compound  symmetry  functional  calculated band gap [eV]  lab value
HgAs2O3  P6/mmm  hybrid DFT (HSE06)  1.6  -
Ac1 Li1 Te2  P3m1, No. 156  hybrid DFT (HSE06)  2.6  -
K₂MoO₄ (potassium molybdate)  C2/m, No. 12  G0W0 with spin-orbit coupling  7.4  -
CaYAlO₄ (CALYO)  I4mm, No. 107  an optimally tuned hybrid with spin-orbit coupling  6.1  -
BiO₂ (bismuth dioxide)  C2/c, No. 15  hybrid DFT (HSE06)  2.4  optical gap = 2.0 eV (monoclinic, powder, UV-Vis diffuse reflectance)
SrCd2Br6  C2/m  hybrid DFT (HSE06)  4.1  -
K8 O10 P2  C2/m, No. 12  hybrid DFT (HSE06)  4.0  -
Cs1 Sc1 Te2  R3̄m, No. 166  hybrid DFT (HSE06)  1.5  -
Si3BC3P  P3m1  hybrid DFT (HSE06)  1.4  -
InSbO4  P-421m  hybrid DFT (HSE06)  2.3  -
Cl5 Cu1 Li4  I4/m, No. 87  hybrid DFT (HSE06)  4.3  -
Br6 Cs2 Cu1 Sb1  R3m, No. 160  hybrid DFT (HSE06)  2.5  -
ZrTiC  F-43m  DFT (r2SCAN)  0.0  -
YAgO2  R-3m  hybrid DFT (HSE06)  3.8  -
ZnBeS2  Pna21  hybrid DFT (HSE06)  4.7  -
In1 Se2 Y1  R3̄m, No. 166  hybrid DFT (HSE06)  1.2  -
tetragonal sodium alanate  -  hybrid DFT (HSE06)  5.8  -
ilmenite-type NaMgCl₃  -  hybrid DFT (HSE06)  6.9  -
Bi1 In1 P2 S6  P2₁, No. 4  HSE06+D3  2.0  -
C1 Hg1 Ta2  P6₃/mmc, No. 194  r2SCAN+rVV10  0.0  -
Mg2 S4 Si1  Fd3̄m, No. 227  DFT (r2SCAN)  1.7  -
I6 Lu1 Rb3  P2₁/c, No. 14  r2SCAN+rVV10  4.2  -
CaSiO₃ (calcium metasilicate)  I4/mcm, No. 140  DFT (r2SCAN)  5.0  -
Br1 Se2 Tl5  I4/mcm, No. 140  HSE06+D3  0.3  -